Task: estimate the LAK on r2SCAN geometries result for an O atom (bonded to 4 In; 3.85 Å from the defect) at interstitial H (charge -1; as a hydroxyl; nearest metals In at 2.6 Å, Ga at 2.7 Å, In at 2.7 Å, In at 3.1 Å and Zn at 3.2 Å) in a-InGaZnO (In:Ga:Zn = 10:1:1) (remark: such values missed their lab check; a learned potential made the glass; metals trap two of the electrons, and in HSE06 such forms are almost never as stable as charge +1; includes a lasting rearrangement of the glass).
Answer: quadrupole coupling C_Q of ¹⁷O -1.59 MHz